DFT results

C in Fd-3m, Gd on C's site, charge -1, no free-carrier scattering, 1e20 defects/cm³ by PBEsol (partly with r2SCAN force constants) + T-matrix and Boltzmann transport (remark: the same calculation in r2SCAN missed its lab check on dopants that give free carriers; from a small supercell, whose images affect the defect strongly) -> mean phonon-defect scattering rate from the force-constant change alone (4 THz) 6.8 ns⁻¹, mean phonon-defect scattering rate from the force-constant change alone (6 THz) 98 ns⁻¹, mean phonon-defect scattering rate from the force-constant change alone (8 THz) 870 ns⁻¹, mean phonon-defect scattering rate from the force-constant change alone (12 THz) 120 ns⁻¹, mean phonon-defect scattering rate from the force-constant change alone (16 THz) 180 ns⁻¹, mean phonon-defect scattering rate from the force-constant change alone (24 THz) 130 ns⁻¹
β-Ga2O3 in C2/m, As on Ga's site, octahedral Ga site, charge +2, no free-carrier scattering, 1e20 defects/cm³ by r2SCAN + T-matrix and Boltzmann transport (remark: this method missed its lab check on dopants that give free carriers; the defect's scattering is probably a little low) -> mean phonon-defect scattering rate from the force-constant change alone (1.5 THz) 0.74 ns⁻¹, mean phonon-defect scattering rate from the force-constant change alone (2 THz) 4.0 ns⁻¹, mean phonon-defect scattering rate from the force-constant change alone (3 THz) 16 ns⁻¹, mean phonon-defect scattering rate from the force-constant change alone (4 THz) 49 ns⁻¹, mean phonon-defect scattering rate from the force-constant change alone (6 THz) 63 ns⁻¹
wurtzite GaN in P63mc, Cl on N's site, charge +2, no free-carrier scattering, 1e20 defects/cm³ by PBEsol (partly with r2SCAN force constants) + T-matrix and Boltzmann transport (remark: the same calculation in r2SCAN missed its lab check on dopants that give free carriers; the defect's scattering is probably a little low) -> mean phonon-defect scattering rate from the force-constant change alone (1 THz) 0.062 ns⁻¹, mean phonon-defect scattering rate from the force-constant change alone (1.5 THz) 0.36 ns⁻¹, mean phonon-defect scattering rate from the force-constant change alone (2 THz) 1.4 ns⁻¹, mean phonon-defect scattering rate from the force-constant change alone (3 THz) 41 ns⁻¹, mean phonon-defect scattering rate from the force-constant change alone (4 THz) 86 ns⁻¹, mean phonon-defect scattering rate from the force-constant change alone (6 THz) 66 ns⁻¹
4H-SiC in P63mc, interstitial Mo, 4H polytype, neutral, 1e20 defects/cm³ by r2SCAN + T-matrix and Boltzmann transport (remark: this method missed its lab check) -> mean phonon-defect scattering rate from the force-constant change alone (2 THz) 0.18 ns⁻¹, mean phonon-defect scattering rate from the force-constant change alone (3 THz) 1.0 ns⁻¹, mean phonon-defect scattering rate from the force-constant change alone (4 THz) 3.7 ns⁻¹, mean phonon-defect scattering rate from the force-constant change alone (6 THz) 41 ns⁻¹, mean phonon-defect scattering rate from the force-constant change alone (8 THz) 160 ns⁻¹, mean phonon-defect scattering rate from the force-constant change alone (12 THz) 190 ns⁻¹
cubic boron monoarsenide, B-site La (La(B)), 1 x 10^20 uncharged defects per cm³, lanthanum relaxed away from the ideal site by r2SCAN + T-matrix and Boltzmann transport (remark: this method missed its lab check; rough, as an atom is too loosely held to be harmonic; its structure depends on the supercell's size) -> mean phonon-defect scattering rate from the force-constant change alone (1.5 THz) 270 ns⁻¹, mean phonon-defect scattering rate from the force-constant change alone (2 THz) 10 ns⁻¹, mean phonon-defect scattering rate from the force-constant change alone (3 THz) 27 ns⁻¹, mean phonon-defect scattering rate from the force-constant change alone (4 THz) 120 ns⁻¹, mean phonon-defect scattering rate from the force-constant change alone (6 THz) 91 ns⁻¹, mean phonon-defect scattering rate from the force-constant change alone (8 THz) 91 ns⁻¹
c-boron nitride, B-site C (C(B)), defect charge -1, C in a relaxed off-site position, scattering by free carriers excluded, 1e20 defects per cm³ by HSE06 (partly with r2SCAN force constants) + T-matrix and Boltzmann transport (remark: the same calculation in r2SCAN missed its lab check on dopants that give free carriers; the defect's scattering is probably a little low) -> mean phonon-defect scattering rate from the force-constant change alone (3 THz) 0.12 ns⁻¹, mean phonon-defect scattering rate from the force-constant change alone (4 THz) 0.42 ns⁻¹, mean phonon-defect scattering rate from the force-constant change alone (6 THz) 2.6 ns⁻¹, mean phonon-defect scattering rate from the force-constant change alone (8 THz) 13 ns⁻¹, mean phonon-defect scattering rate from the force-constant change alone (12 THz) 100 ns⁻¹, mean phonon-defect scattering rate from the force-constant change alone (16 THz) 100 ns⁻¹
cubic boron monophosphide, P-site H (H(P)), 1 x 10^20 uncharged defects per cm³, hydrogen relaxed away from the ideal site by PBEsol (partly with r2SCAN force constants) + T-matrix and Boltzmann transport (remark: the same calculation in r2SCAN missed its lab check; from a small supercell, whose images affect the defect strongly) -> mean phonon-defect scattering rate from the force-constant change alone (1.5 THz) 0.29 ns⁻¹, mean phonon-defect scattering rate from the force-constant change alone (2 THz) 1.1 ns⁻¹, mean phonon-defect scattering rate from the force-constant change alone (3 THz) 52 ns⁻¹, mean phonon-defect scattering rate from the force-constant change alone (4 THz) 46 ns⁻¹, mean phonon-defect scattering rate from the force-constant change alone (6 THz) 170 ns⁻¹, mean phonon-defect scattering rate from the force-constant change alone (8 THz) 140 ns⁻¹
beta-trisilicon tetranitride in No. 176, Si-site Mg (Mg(Si)), neutral defect with 2 unpaired electrons, concentration 1 × 10²⁰ cm⁻³ by r2SCAN + T-matrix and Boltzmann transport (remark: this method missed its lab check; leaves out scattering by the defect's spin or reorientation; this method makes the pure crystal's conductivity far too high; the force constants are rough; sensitive to a small gap between the defect's levels) -> mean phonon-defect scattering rate from the force-constant change alone (2 THz) 3.4 ns⁻¹, mean phonon-defect scattering rate from the force-constant change alone (3 THz) 42 ns⁻¹, mean phonon-defect scattering rate from the force-constant change alone (4 THz) 62 ns⁻¹, mean phonon-defect scattering rate from the force-constant change alone (6 THz) 290 ns⁻¹, mean phonon-defect scattering rate from the force-constant change alone (8 THz) 220 ns⁻¹, mean phonon-defect scattering rate from the force-constant change alone (12 THz) 160 ns⁻¹
zinc-blende GeSi, W interstitial (W(i)), ordered structure, neutral charge state, defect concentration 1×10²⁰ cm⁻³ by r2SCAN + T-matrix and Boltzmann transport (remark: this method missed its lab check; the real, disordered material conducts heat much less well) -> mean phonon-defect scattering rate from the force-constant change alone (0.5 THz) 0.0079 ns⁻¹, mean phonon-defect scattering rate from the force-constant change alone (1 THz) 0.16 ns⁻¹, mean phonon-defect scattering rate from the force-constant change alone (1.5 THz) 1.3 ns⁻¹, mean phonon-defect scattering rate from the force-constant change alone (2 THz) 12 ns⁻¹, mean phonon-defect scattering rate from the force-constant change alone (3 THz) 120 ns⁻¹, mean phonon-defect scattering rate from the force-constant change alone (4 THz) 110 ns⁻¹
elemental silicon, substitutional F atom (F(Si)), defect charge +1, F in a relaxed off-site position, scattering by free carriers excluded, 1e20 defects per cm³ by PBEsol (partly with r2SCAN force constants) + T-matrix and Boltzmann transport (remark: the same calculation in r2SCAN missed its lab check on dopants that give free carriers; from a small supercell, whose images affect the defect strongly; rough, as an atom is too loosely held to be harmonic) -> mean phonon-defect scattering rate from the force-constant change alone (1 THz) 11 ns⁻¹, mean phonon-defect scattering rate from the force-constant change alone (1.5 THz) 130 ns⁻¹, mean phonon-defect scattering rate from the force-constant change alone (2 THz) 81 ns⁻¹, mean phonon-defect scattering rate from the force-constant change alone (3 THz) 140 ns⁻¹, mean phonon-defect scattering rate from the force-constant change alone (4 THz) 130 ns⁻¹, mean phonon-defect scattering rate from the force-constant change alone (6 THz) 140 ns⁻¹
IGZO in No. 160, Zn-site Sn (Sn(Zn)), ordered approximant, net defect charge +2 e, 1×10²⁶ defects/m³, e-ph scattering omitted by PBEsol (partly with r2SCAN force constants) + T-matrix and Boltzmann transport (remark: the same calculation in r2SCAN missed its lab check on dopants that give free carriers; the defect's scattering is probably a little low; the real, disordered material conducts heat much less well) -> mean phonon-defect scattering rate from the force-constant change alone (0.5 THz) 0.013 ns⁻¹, mean phonon-defect scattering rate from the force-constant change alone (1 THz) 0.18 ns⁻¹, mean phonon-defect scattering rate from the force-constant change alone (1.5 THz) 1.0 ns⁻¹, mean phonon-defect scattering rate from the force-constant change alone (2 THz) 6.9 ns⁻¹, mean phonon-defect scattering rate from the force-constant change alone (3 THz) 26 ns⁻¹, mean phonon-defect scattering rate from the force-constant change alone (4 THz) 32 ns⁻¹
aluminium arsenide, Al-site W (W(Al)), defect charge +1, spin moment 2 μB, concentration 1·10²⁰ cm⁻³, neglecting scattering by free electrons and holes by HSE06 (partly with r2SCAN force constants) + T-matrix and Boltzmann transport (remark: the same calculation in r2SCAN missed its lab check on dopants that give free carriers; the defect's scattering is probably a little low; leaves out scattering by the defect's spin or reorientation) -> mean phonon-defect scattering rate from the force-constant change alone (0.5 THz) 0.0081 ns⁻¹, mean phonon-defect scattering rate from the force-constant change alone (1 THz) 0.14 ns⁻¹, mean phonon-defect scattering rate from the force-constant change alone (1.5 THz) 0.86 ns⁻¹, mean phonon-defect scattering rate from the force-constant change alone (2 THz) 3.2 ns⁻¹, mean phonon-defect scattering rate from the force-constant change alone (3 THz) 20 ns⁻¹, mean phonon-defect scattering rate from the force-constant change alone (4 THz) 25 ns⁻¹
aluminium nitride, Al-site W (W(Al)), defect charge +1, spin moment 2 μB, concentration 1·10²⁰ cm⁻³, neglecting scattering by free electrons and holes by r2SCAN + T-matrix and Boltzmann transport (remark: this method missed its lab check on dopants that give free carriers; the defect's scattering is probably a little low; leaves out scattering by the defect's spin or reorientation) -> mean phonon-defect scattering rate from the force-constant change alone (2 THz) 0.65 ns⁻¹, mean phonon-defect scattering rate from the force-constant change alone (3 THz) 4.7 ns⁻¹, mean phonon-defect scattering rate from the force-constant change alone (4 THz) 32 ns⁻¹, mean phonon-defect scattering rate from the force-constant change alone (6 THz) 73 ns⁻¹, mean phonon-defect scattering rate from the force-constant change alone (8 THz) 74 ns⁻¹, mean phonon-defect scattering rate from the force-constant change alone (12 THz) 46 ns⁻¹
zinc-blende GaAs in F-43m, N on As's site, neutral, 1e20 defects/cm³ by r2SCAN + T-matrix and Boltzmann transport (remark: this method missed its lab check) -> mean phonon-defect scattering rate from the force-constant change alone (0.5 THz) 0.0015 ns⁻¹, mean phonon-defect scattering rate from the force-constant change alone (1 THz) 0.071 ns⁻¹, mean phonon-defect scattering rate from the force-constant change alone (1.5 THz) 1.1 ns⁻¹, mean phonon-defect scattering rate from the force-constant change alone (2 THz) 9.4 ns⁻¹, mean phonon-defect scattering rate from the force-constant change alone (3 THz) 67 ns⁻¹, mean phonon-defect scattering rate from the force-constant change alone (4 THz) 5.5 ns⁻¹
corundum (aluminum(III) oxide), Al-site Ge (Ge(Al)), charge +1, defect conc. 1E20 cm-3, w/o free-carrier scattering by r2SCAN + T-matrix and Boltzmann transport (remark: this method missed its lab check on dopants that give free carriers; the defect's scattering is probably a little low) -> mean phonon-defect scattering rate from the force-constant change alone (2 THz) 0.012 ns⁻¹, mean phonon-defect scattering rate from the force-constant change alone (3 THz) 0.082 ns⁻¹, mean phonon-defect scattering rate from the force-constant change alone (4 THz) 0.34 ns⁻¹, mean phonon-defect scattering rate from the force-constant change alone (6 THz) 2.8 ns⁻¹, mean phonon-defect scattering rate from the force-constant change alone (8 THz) 12 ns⁻¹, mean phonon-defect scattering rate from the force-constant change alone (12 THz) 47 ns⁻¹
bixbyite diindium trioxide, In-site Sr (Sr(In)), In site with S6 symmetry, charge state -1, free-carrier scattering neglected, defect concentration 1 × 10²⁰ cm⁻³ by PBEsol (partly with r2SCAN force constants) + T-matrix and Boltzmann transport (remark: the same calculation in r2SCAN missed its lab check on dopants that give free carriers; the defect's scattering is probably a little low) -> mean phonon-defect scattering rate from the force-constant change alone (0.5 THz) 0.013 ns⁻¹, mean phonon-defect scattering rate from the force-constant change alone (1 THz) 0.23 ns⁻¹, mean phonon-defect scattering rate from the force-constant change alone (1.5 THz) 16 ns⁻¹, mean phonon-defect scattering rate from the force-constant change alone (2 THz) 24 ns⁻¹, mean phonon-defect scattering rate from the force-constant change alone (3 THz) 35 ns⁻¹, mean phonon-defect scattering rate from the force-constant change alone (4 THz) 32 ns⁻¹
rutile SnO2 in P42/mnm, H on O's site, charge +1, no free-carrier scattering, 1e20 defects/cm³ by PBEsol (partly with r2SCAN force constants) + T-matrix and Boltzmann transport (remark: the same calculation in r2SCAN missed its lab check on dopants that give free carriers; the defect's scattering is probably a little low; rough, as a distortion around the defect is nearly unstable) -> mean phonon-defect scattering rate from the force-constant change alone (1.5 THz) 26 ns⁻¹, mean phonon-defect scattering rate from the force-constant change alone (2 THz) 110 ns⁻¹, mean phonon-defect scattering rate from the force-constant change alone (3 THz) 48 ns⁻¹, mean phonon-defect scattering rate from the force-constant change alone (4 THz) 43 ns⁻¹, mean phonon-defect scattering rate from the force-constant change alone (6 THz) 56 ns⁻¹, mean phonon-defect scattering rate from the force-constant change alone (8 THz) 49 ns⁻¹
germanium, H interstitial (H(i)), charge -1, defect conc. 1E20 cm-3, w/o free-carrier scattering by r2SCAN + T-matrix and Boltzmann transport (remark: this method missed its lab check on dopants that give free carriers) -> mean phonon-defect scattering rate from the force-constant change alone (0.5 THz) 0.019 ns⁻¹, mean phonon-defect scattering rate from the force-constant change alone (1 THz) 0.38 ns⁻¹, mean phonon-defect scattering rate from the force-constant change alone (1.5 THz) 4.4 ns⁻¹, mean phonon-defect scattering rate from the force-constant change alone (2 THz) 42 ns⁻¹, mean phonon-defect scattering rate from the force-constant change alone (3 THz) 25 ns⁻¹, mean phonon-defect scattering rate from the force-constant change alone (4 THz) 15 ns⁻¹